| compound | symmetry | case | method | remark | result |
|---|---|---|---|---|---|
| zinc blende Si₀.₅Ge₀.₅ | F4̄3m, cubic | H interstitial defect, an ordered alloy, net spin 1 μB at charge 0 and 0 μB at charge -1 | HISS | one charge is never the lowest (negative U); such values missed their lab check | emission bandwidth at 0 K for electron capture by a center of charge 0 0.19 eV; full width at half maximum of the emission band at 0 K for hole capture at charge -1 0.09 eV |
| α-Al₂O₃ | R3̄c, rhombohedral | Cr dopant on an Al site, net spin 4 μB at charge -1 and 5 μB at charge -2 | HISS | such values missed their lab check | full width at half maximum of the emission band at 0 K for hole capture at charge -2 0.66 eV |
| 4H-SiC | P63mc | Cl on C's site next to a vacancy of C, on the quasi-cubic site of C and the quasi-cubic site of C, net spin 0 μB at charge +3 and 1 μB at charge +2, in a metastable form at charge +3 | r2SCAN | such values missed their lab check | emission bandwidth at 0 K for electron capture by a center of charge +3 0.39 eV |
| wurtzite AlN | - | N-on-Al antisite defect, net spin 0 μB at charge 0 and 1 μB at charge -1, in a metastable form at charge 0 | r2SCAN | a lower electronic state was found; such values missed their lab check | emission bandwidth at 0 K for electron capture by a center of charge 0 0.51 eV; full width at half maximum of the emission band at 0 K for hole capture at charge -1 0.51 eV |
| monoclinic Ga₂O₃ | - | C dopant on an O site, on the O site with 3 Ga neighbours at a mean 1.87 Å, net spin 0 μB at charge 0 and 1 μB at charge -1 | DD-r²SCAN | one vibration describes it poorly; the host also self-traps holes; such values missed their lab check | full width at half maximum of the emission band at 0 K for hole capture at charge -1 0.42 eV |
| cubic diamond (C) | - | substitutional Ru dopant, net spin 1 μB at charge +1 and 0 μB at charge 0 | DD-r²SCAN | such values missed their lab check | emission bandwidth at 0 K for electron capture by a center of charge +1 0.19 eV |
| diamond cubic Si | - | As–Se defect pair (As_Si–Se_Si), net spin 0 μB at charge +1 and 1 μB at charge 0 | HISS | such values missed their lab check | emission bandwidth at 0 K for electron capture by a center of charge +1 0.06 eV; full width at half maximum of the emission band at 0 K for hole capture at charge 0 0.07 eV |
| low quartz (SiO₂) | - | Os dopant on a Si site, net spin 1 μB at charge +1 and 0 μB at charge 0 | r2SCAN | the spin is unsure; such values missed their lab check | emission bandwidth at 0 K for electron capture by a center of charge +1 0.56 eV; full width at half maximum of the emission band at 0 K for hole capture at charge 0 0.57 eV |
| wurtzite GaN | P6₃mc, hexagonal | Pb dopant on a Ga site, net spin 0 μB at charge +1 and 1 μB at charge 0 | HISS | such values missed their lab check | full width at half maximum of the emission band at 0 K for hole capture at charge 0 0.56 eV |
| diamond-cubic Ge | - | Ga–vacancy defect pair (Ga_Ge–V_Ge), net spin 1 μB at charge -2 and 0 μB at charge -3 | HSE06 | less sure for a partly filled level; depends on the cell's size; such values missed their lab check | emission bandwidth at 0 K for electron capture by a center of charge -2 0.06 eV; full width at half maximum of the emission band at 0 K for hole capture at charge -3 0.05 eV |
| monoclinic HfO₂ | P2₁/c, monoclinic | Ru interstitial defect, net spin 0 μB at charge 0 and 1 μB at charge -1, in a metastable form at charge -1 | HSE06 | one charge is never the lowest (negative U); the host also self-traps holes; such values missed their lab check | full width at half maximum of the emission band at 0 K for hole capture at charge -1 0.42 eV |
| β-Si₃N₄ | P6₃/m, hexagonal | N-on-Si antisite defect, net spin 1 μB at charge 0 and 0 μB at charge -1, in a metastable form at charge 0 | r2SCAN | such values missed their lab check | emission bandwidth at 0 K for electron capture by a center of charge 0 0.64 eV |
| hexagonal La₂O₃ | P3̄m1, trigonal | vacancy on the O sublattice, on the O site with 6 La neighbours at a mean 2.73 Å, net spin 1 μB at charge +1 and 0 μB at charge 0 | HSE06 | the host also self-traps holes; such values missed their lab check | full width at half maximum of the emission band at 0 K for hole capture at charge 0 0.39 eV |
| Si₂N₂O | Cmc2₁, orthorhombic | vacancy on the N sublattice, net spin 1 μB at charge 0 and 0 μB at charge -1 | DD-r²SCAN | the same atoms are lower as another defect; such values missed their lab check | emission bandwidth at 0 K for electron capture by a center of charge 0 0.66 eV; full width at half maximum of the emission band at 0 K for hole capture at charge -1 0.66 eV |
| zinc blende GaAs | F4̄3m, cubic | Ir interstitial defect, net spin 1 μB at charge +2 and 2 μB at charge +1 | DD-r²SCAN | the spin is unsure; such values missed their lab check | emission bandwidth at 0 K for electron capture by a center of charge +2 0.10 eV |
| InGaZnO₄ | P2/m, monoclinic | Sb dopant on a Ga site, with its cations ordered, net spin 1 μB at charge +1 and 0 μB at charge 0 | HISS | one charge is never the lowest (negative U); such values missed their lab check | full width at half maximum of the emission band at 0 K for hole capture at charge 0 0.50 eV |
| monoclinic ZrO₂ | - | Si dopant on a Zr site, net spin 0 μB at charge 0 and 1 μB at charge -1, in a metastable form at charge -1 | DD-r²SCAN | the host also self-traps holes; such values missed their lab check | full width at half maximum of the emission band at 0 K for hole capture at charge -1 0.55 eV |
| bixbyite In2O3 | Ia-3 | vacancy of In, on the In site with 6 O neighbours at a mean 2.18 Å, net spin 1 μB at charge -2 and 0 μB at charge -3, in a metastable form at charge -2 | HISS | one charge is never the lowest (negative U); the host also self-traps holes; such values missed their lab check | full width at half maximum of the emission band at 0 K for hole capture at charge -3 0.49 eV |
| ordered Hf₀.₅Zr₀.₅O₂ | Pc, monoclinic | H interstitial defect, net spin 0 μB at charge +1 and 1 μB at charge 0 | HISS | one charge is never the lowest (negative U); the host also self-traps holes; such values missed their lab check | full width at half maximum of the emission band at 0 K for hole capture at charge 0 0.64 eV |